DFT results

| compound | symmetry | functional | remark | formation energy [eV/atom] |
|---|---|---|---|---|
| Sr3Ag2Cu2P4 | P-3m1 | PET-OMat-S (machine-learned potential) | - | -0.59 |
| HfTiS<sub>4</sub> | C2/c | r²SCAN+rVV10 | - | -1.73 |
| Sc<sub>2</sub>B<sub>2</sub>AlN<sub>5</sub> | R3m | MACE-MPA-0 (machine-learned potential) | - | -0.53 |
| SrHgC<sub>2</sub>O<sub>6</sub> | R-3 | mBEEF | doubtful: it includes the strain energy of another functional's geometry | -1.80 |